Simulation summary

Cu2LiSi (space group Fm-3m, No. 225), (100) facet, outermost layer a half-occupied layer of Cu, subsurface LiSi by r2SCAN -> vertical relaxation of surface copper (negative towards the centre of the slab) -0.22 Å
NiW3B3 (space group Cmcm, No. 63), (130) facet, outermost layer 2 B, subsurface W2B by r2SCAN -> vertical relaxation of surface boron (negative towards the centre of the slab) -0.02 Å
AgY3O6 (space group P-1, No. 2), (1-10) facet, outermost layer O, subsurface O and O by r2SCAN -> vertical relaxation of surface oxygen (negative towards the centre of the slab) -0.01 Å
Hf2CN4 (space group P-3m1, No. 164), (01-11) facet, outermost layer N, subsurface N and Hf2C by r2SCAN -> vertical relaxation of surface nitrogen (negative towards the centre of the slab) 0.03 Å
AlNiLa3S7 (space group P63, No. 173), (11-20) facet, outermost layer La, subsurface La by r2SCAN -> vertical relaxation of surface lanthanum (negative towards the centre of the slab) -0.36 Å
Nb2BN (space group Cmcm), (001) surface, ending in Nb2BN over Nb2BN by r2SCAN -> vertical relaxation of surface boron (negative towards the centre of the slab) -0.04 Å, vertical relaxation of surface nitrogen (negative towards the centre of the slab) -0.07 Å
Ir5CoMg2B2 (space group P4/mbm, No. 127), (110) facet, outermost layer a half-occupied layer of Co, subsurface MgIr2 by r2SCAN -> vertical relaxation of surface cobalt (negative towards the centre of the slab) -0.13 Å
KBe2B3O7 (space group C2/c), (001) surface, ending in O over Be by r2SCAN -> vertical relaxation of surface oxygen (negative towards the centre of the slab) -0.19 Å
zinc sulphate (space group Cmcm, No. 63), (110) facet, outermost layer a half-occupied layer of Zn, subsurface O by r2SCAN -> vertical relaxation of surface zinc (negative towards the centre of the slab) -1.06 Å
yttrium(III) nitrate (space group P21/c, No. 14), (100) facet, outermost layer O, subsurface O and N by r2SCAN+rVV10 -> vertical relaxation of surface oxygen (negative towards the centre of the slab) -0.02 Å
V2CAs MAX phase, (0001) facet, outermost layer a half-occupied layer of As, subsurface V by r2SCAN -> vertical relaxation of surface arsenic (negative towards the centre of the slab) 0.03 Å
YNiGa4 (space group Cmcm), (010) surface, ending in half a plane of Ga over Ga by r2SCAN -> vertical relaxation of surface gallium (negative towards the centre of the slab) -0.23 Å
PbMgCa (space group Pnma, No. 62), (001) facet, outermost layer Ca, subsurface Pb by r2SCAN -> vertical relaxation of surface calcium (negative towards the centre of the slab) -0.15 Å
NiCo5 (space group P-62m, No. 189), (10-11) facet, outermost layer a half-occupied layer of Co, subsurface Co, Co and Ni by r2SCAN -> vertical relaxation of surface cobalt (negative towards the centre of the slab) -0.16 Å
Tl6SCl4 (space group P4/mnc, No. 128), (101) facet, outermost layer Cl, subsurface Tl by r2SCAN+rVV10 -> vertical relaxation of surface chlorine (negative towards the centre of the slab) -0.26 Å
Au3Pd4Mg (space group I4/mmm, No. 139), (101) facet, outermost layer a half-occupied layer of Au, subsurface Pd, Au, Pd and Mg by r2SCAN -> vertical relaxation of surface gold (negative towards the centre of the slab) -0.17 Å